Computed values

GGA-PBEsol predicts that the (001) surface of In3Ga2Te5 [I4/mmm] (15.0 Å film) has an E_vac − EF of 4.5 eV.